Calculated properties

Task: estimate the r²SCAN+U+rVV10 shifted to the HSE06 gap result for NaFe2I2Br6 (P-1).
Answer: computed excess of the optical onset over the energy gap 0.36 eV, lowest photon energy with direct absorption coefficient α_dir ≥ 10 μm⁻¹ 2.31 eV, α at 589 nm (direct transitions only) 3.4 per μm and theoretical maximum power conversion efficiency of a 0.5 μm thick solar cell from direct absorption 20.9 %

Task: estimate the r²SCAN result for Ca3Ag7Ge4 (Imm2).
Answer: n(Ag 4d) per atom summed over filled states 9.8, centre of gravity of the occupied Ag 4d states with respect to the Fermi energy -5.09 eV, n(Ge 4s) per atom summed over filled states 1.6, centre of gravity of the occupied Ge 4s states with respect to the Fermi energy -8.56 eV, n(Ge 4p) per atom summed over filled states 3.5 and centre of gravity of the occupied Ge 4p states with respect to the Fermi energy -2.81 eV